Computed values

Task: estimate the rSCAN result for P substituting for B in AlB2-type ScB2 (P6/mmm) (1 in 16).
Answer: density of states within about 0.4 eV of the Fermi level 0.269 states/eV per atom

Task: estimate the HSE06 hybrid DFT result for orthorhombic Mo1 Ni1 Ru2 (No. 44) (remark: doubtful: it includes the strain energy of another functional's geometry).
Answer: energy of formation 0.16 eV per atom

Task: estimate the HISS+SOC result for rhombohedral La2 Li1 O6 Ta1 (No. 148).
Answer: calculated smallest direct gap 6.534 eV and hole mass (harmonic mean over directions) 1.301 m_e

Q: What does rev-vdW-DF2 give for orthorhombic Ag3 Cu1 Mo2 Te8 (No. 22)?
A: The volume is 30.8 Å³ per atom.

Task: estimate the DFT (PBEsol) result for CrAl (P4/nmm).
Answer: density of states within about 0.4 eV of the Fermi level 0.589 states/eV per atom

Task: estimate the WC result for a substitutional strontium impurity at the barium site (SrBa) in tetragonal Al1 Au4 Ba2 Ge3 (No. 115) (25% Sr).
Answer: density of states within about 0.4 eV of the Fermi level 0.430 states/eV per atom

Q: What does r2SCAN meta-GGA give for monoclinic Au8 Cu1 Ti1 (No. 12)?
A: The density of states within about 0.4 eV of the Fermi level is 0.423 states/eV per atom and the energy of mixing from TiAu9 and TiCu9 in the C2/m structure is -24.26 meV/atom.

Task: estimate the r2SCAN meta-GGA result for MgAcReO6 (P312).
Answer: lattice constant a 5.238 Å, lattice constant c 5.276 Å, density 7.068 g/cm³, mean distance to the nearest neighbour 1.975 Å and shortest distance between two atoms 1.886 Å

Q: What does AK13 give for Si substituting for Ga (site 4 of 7) in Ga7AlSe7S (P3m1) (1 in 21) (remark: doubtful)?
A: The calculated widest gap near the Fermi level is 1.607 eV.

Q: What does r2SCAN meta-GGA give for Hf substituting for Nb in Nb2CrFe3 (P63/mmc) (1 in 12) (remark: doubtful)?
A: The lattice constant a is 4.895 Å, the lattice constant c is 7.997 Å, the mean distance from the doped site to its 16 nearest neighbours is 2.914 Å and the change in volume per atom is 0.443 %.

Task: estimate the DD-RSH-CAM result for monoclinic indium orthoniobate.
Answer: calculated widest gap near the Fermi level 6.022 eV and calculated gap between filled and empty levels 6.022 eV

Task: estimate the DFT-LDA result for the (001) surface plane of tetragonal Mn1 Ni2 (No. 141) (5.4 Å film) (remark: doubtful).
Answer: spin polarisation near the Fermi level 29.73 %

Task: estimate the r2SCAN meta-GGA result for neutral antisite silver on the calcium sublattice (AgCa) in tetragonal Ag1 Ca2 F8 La1 (No. 139) (24-atom cell).
Answer: net spin moment of the cell 1 μB and largest spin moment on one atom 0.272 μB

Task: estimate the PET-OMAD-S (machine-learned potential) result for orthorhombic As1 S1 Sc3 Se1 (No. 44).
Answer: elastic Debye temperature 417.0 K

Task: estimate the DFT-LDA result for Bi substituting for Te in HfSnS2Te2 (Imma) (1 in 8) (remark: doubtful: it includes the strain energy of another functional's geometry).
Answer: substitution energy 1.10 eV

In the lab, YScO3 (amorphous) shows a band gap of 6.0 eV (film).
Q: What does DSH give for YScO3 (Pmn21)?
A: The calculated band gap is 4.86 eV.

Task: estimate the r2SCAN meta-GGA result for cubic Cu1 Mg1 Sc1 Zn1 (No. 216).
Answer: lattice constant a 6.437 Å, density 4.935 g/cm³, mean distance to the nearest neighbour 2.787 Å and shortest distance between two atoms 2.787 Å

Q: What does optB88-vdW give for the (110) surface plane of tetragonal Ag1 Ru1 Sc1 Y1 (No. 99) (4.7 Å film)?
A: The density of states within about 0.2 eV of the Fermi level is 0.645 states/eV per atom.

Q: What does r2SCAN meta-GGA give for trigonal Cu2 Ge1 Sn1 Y2 (No. 156) (remark: doubtful)?
A: The density of states within about 0.4 eV of the Fermi level is 0.180 states/eV per atom.

Task: estimate the r2SCAN meta-GGA result for Ta6WMo5 (Immm).
Answer: density of states within about 0.4 eV of the Fermi level 0.744 states/eV per atom

Task: estimate the HISS result for the (100) surface plane of orthorhombic Br2 Li1 Rb1 (No. 71) (10.7 Å film).
Answer: calculated band gap 5.52 eV

Task: estimate the r2SCAN meta-GGA result for a neutral vacant indium site (VIn) in cubic In2 N1 O1 Y6 (No. 225) (40-atom cell).
Answer: mean outward shift of the defect site's first shell of neighbours 0.011 Å and largest shift of a host atom 0.024 Å

Task: estimate the DFT (PBEsol) result for a substitutional gold impurity at the palladium site (AuPd) (12-fold site) in monoclinic P1 Pd3 Sr1 (No. 12) (1 in 18).
Answer: density of states within about 0.4 eV of the Fermi level 0.397 states/eV per atom

Task: estimate the HSE06 hybrid DFT result for monoclinic Al1 As1 In3 N3 (No. 6).
Answer: density of states within about 0.4 eV of the Fermi level 0.055 states/eV per atom

Q: What does r2SCAN+D3(BJ)+SOC give for TiSi3TaC5 (P3m1)?
A: The density of states within about 0.4 eV of the Fermi level is 0.188 states/eV per atom.

Task: estimate the HSE06 hybrid DFT result for a substitutional titanium impurity at the gallium site (TiGa) (site 2 of 2) in triclinic Ag2 Cd1 Ga2 S8 Zn3 (No. 1) (1 in 4).
Answer: calculated widest gap near the Fermi level 1.992 eV, calculated gap between filled and empty levels 1.992 eV, net spin moment of the cell 1 μB and largest spin moment on one atom 0.831 μB

Q: What does HSEsol give for the (10-10) surface of Cd5ZnTe6 (P31m) (13.6 Å film)?
A: The calculated band gap is 2.10 eV.

Q: What does DFT-LDA give for the (100) surface plane of tetragonal Ge2 Hf2 Pd1 (No. 127) (13.1 Å film) (remark: doubtful: it includes the strain energy of another functional's geometry)?
A: The surface energy is 2.14 J/m².

Task: estimate the DFT (PBEsol) result for a substitutional manganese impurity at the tin site (MnSn) in stannite copper zinc tin sulphide (1 in 4).
Answer: net spin moment of the cell 3 μB and largest spin moment on one atom 3.176 μB

Q: What does HSE06 hybrid DFT give for monoclinic Ba1 O5 Sr4 (No. 12)?
A: The calculated band gap is 4.40 eV.

Q: What does WC give for the (0001) surface plane of rhombohedral Ga3 Y1 (No. 166) (9.2 Å film)?
A: The work function is 3.70 eV.

Q: What does r2SCAN meta-GGA give for monoclinic Cs3 K4 S4 Tl1 (No. 6)?
A: The calculated band gap is 2.60 eV.